Computed values

Task: estimate the SCAN result for GaMgTaZn in I-4m2 (keeping the TaZnGaAl lattice).
Answer: density of states within about 0.2 eV of the Fermi level 0.715 states/eV per atom and mean Fermi velocity 3.683 10⁵ m/s

Q: What does r2SCAN meta-GGA give for ZnHg3SSeTe2 in Cm?
A: The mean distance from Hg to its 4 nearest neighbours is 2.742 Å and the mean distance from Zn to its 4 nearest neighbours is 2.527 Å.

Task: estimate the LMBJ result for Ba2O5Sc2 in C2/m.
Answer: calculated band gap 5.23 eV

Task: estimate the HSE03 result for Ti2Pt in I4/mmm (remark: without LO-TO splitting).
Answer: highest zone-center phonon frequency 343 cm⁻¹

Q: What does GFN1-xTB (tight binding) give for Al3As2Ga2P3 in Imm2?
A: The shear modulus (Hill average) is 34.97 GPa, the Young's modulus (Hill average) is 89.39 GPa, the Poisson's ratio (Hill average) is 0.278, the Vickers hardness (empirical estimate) is 5.280 GPa, the longitudinal speed of sound in a polycrystal is 5.699 km/s and the transverse speed of sound in a polycrystal is 3.159 km/s.

Q: What does DFT (PBEsol) give for LaNiPdTi2 in I4mm?
A: The density of states within about 0.2 eV of the Fermi level is 0.954 states/eV per atom, the shear modulus (Hill average) is 33.76 GPa, the Young's modulus (Hill average) is 91.68 GPa, the elastic constant C11 is 168.4 GPa, the elastic constant C12 is 80.34 GPa and the elastic constant C13 is 86.91 GPa.

Q: What does r²SCAN+rVV10 give for Cu2GaInSe2Te2 in Fmm2?
A: The volume is 25.5 Å³ per atom.

Q: What does SCAN give for cubic BaMoO3?
A: The density of states within about 0.2 eV of the Fermi level is 0.378 states/eV per atom.

Task: estimate the r²SCAN+D3(BJ) result for SSe3Sn3Te2 in P1 (remark: doubtful: it relaxed to a cell whose proportions differ from the given one's by over 8%).
Answer: formation energy -0.35 eV per atom

Task: estimate the TM result for AlGa2Mo in I4/mmm.
Answer: density of states within about 0.2 eV of the Fermi level 0.805 states/eV per atom and mean Fermi velocity 3.206 10⁵ m/s

Q: What does r2SCAN meta-GGA give for N2NbV in Pmm2 (m/n superlattice, m = 2, n = 2)?
A: The formation energy is -1.27 eV per atom.

Q: What does DFT (PBEsol) give for CaSnO2 in Pmmn?
A: The lowest optical phonon at the zone centre (negative if imaginary) is 31.44 cm⁻¹.